| Formula | Symmetry | Functional | Result |
|---|---|---|---|
| InSb2Se4Cl | C2/m | r²SCAN+rVV10 | nearest-neighbour bond length d(Sb–Se) 2.62 angstrom; nearest-neighbour bond length d(In–Se) 2.64 angstrom; nearest-neighbour bond length d(In–Cl) 2.71 angstrom |
| RbLiZnBr4 | #11 | r²SCAN+rVV10 | nearest-neighbour bond length d(Zn–Br) 2.37 angstrom; nearest-neighbour bond length d(Li–Br) 2.51 angstrom; nearest-neighbour bond length d(Rb–Br) 3.38 angstrom |
| LiTlPbCl6 | #163 | r²SCAN+rVV10 | nearest-neighbour bond length d(Li–Cl) 2.55 angstrom; nearest-neighbour bond length d(Tl–Cl) 2.60 angstrom; nearest-neighbour bond length d(Pb–Cl) 2.89 angstrom |
| Ca6In2NSe | #225 | r²SCAN+rVV10 | nearest-neighbour bond length d(Ca–N) 2.39 angstrom; nearest-neighbour bond length d(Ca–Se) 2.79 angstrom; nearest-neighbour bond length d(Ca–In) 3.67 angstrom |
| Cs2Sc2TiSe6 | #12 | r²SCAN+rVV10 | nearest-neighbour bond length d(Ti–Se) 2.59 angstrom; nearest-neighbour bond length d(Sc–Se) 2.70 angstrom; nearest-neighbour bond length d(Cs–Se) 3.51 angstrom |
| Zr2NiPt | #38 | r2SCAN | nearest-neighbour bond length d(Zr–Ni) 2.71 angstrom; nearest-neighbour bond length d(Ni–Pt) 2.74 angstrom |
| Y3Zn3Si2 | #63 | r2SCAN | closest Zn–Zn contact distance 2.34 angstrom; nearest-neighbour bond length d(Zn–Si) 2.39 angstrom; nearest-neighbour bond length d(Y–Zn) 2.95 angstrom; nearest-neighbour bond length d(Y–Si) 2.99 angstrom |
| C14H14N2O4S | P-1 | r²SCAN+rVV10 | nearest-neighbour bond length d(H–N) 1.02 angstrom; nearest-neighbour bond length d(C–H) 1.08 angstrom; nearest-neighbour bond length d(O–N) 1.23 angstrom; closest C–C contact distance 1.38 angstrom; nearest-neighbour bond length d(C–N) 1.38 angstrom; nearest-neighbour bond length d(O–S) 1.44 angstrom |
| Pt2InSn | #59 | r2SCAN | nearest-neighbour bond length d(Pt–Sn) 2.72 angstrom; nearest-neighbour bond length d(Pt–In) 2.77 angstrom |
| La7RhCl12 | #148 | r²SCAN+rVV10 | nearest-neighbour bond length d(La–Rh) 2.82 angstrom; nearest-neighbour bond length d(La–Cl) 2.83 angstrom |
| C16H14N2O10 | P-1 | r²SCAN+rVV10 | nearest-neighbour bond length d(H–O) 0.97 angstrom; nearest-neighbour bond length d(C–H) 1.08 angstrom; nearest-neighbour bond length d(C–O) 1.23 angstrom; closest N–N contact distance 1.26 angstrom; closest C–C contact distance 1.38 angstrom |
| Hf2ZrCo3 | #123 | r2SCAN | nearest-neighbour bond length d(Hf–Co) 2.74 angstrom; nearest-neighbour bond length d(Zr–Co) 2.78 angstrom |
| C20H14O2S2 | C2/c | r²SCAN+rVV10 | nearest-neighbour bond length d(C–H) 1.08 angstrom; nearest-neighbour bond length d(C–O) 1.25 angstrom; closest C–C contact distance 1.35 angstrom; nearest-neighbour bond length d(C–S) 1.72 angstrom |
| RbKCoBr4 | P21/m | r²SCAN+U+rVV10 | nearest-neighbour bond length d(Co–Br) 2.41 angstrom; nearest-neighbour bond length d(K–Br) 3.27 angstrom; nearest-neighbour bond length d(Rb–Br) 3.40 angstrom |
| C22H8F8I4 | P-1 | r²SCAN+rVV10 | nearest-neighbour bond length d(C–H) 1.08 angstrom; nearest-neighbour bond length d(C–F) 1.33 angstrom; closest C–C contact distance 1.37 angstrom; nearest-neighbour bond length d(C–I) 2.07 angstrom |
| BaCaZn2In2 | P-3m1 | r2SCAN | nearest-neighbour bond length d(Zn–In) 2.78 angstrom; nearest-neighbour bond length d(Ca–Zn) 3.18 angstrom; nearest-neighbour bond length d(Ba–In) 3.71 angstrom |